S2Sb2Se [R-3m] / r2SCAN+D3(BJ) / lowest optical phonon at the zone centre (negative if imaginary) 54.07 cm⁻¹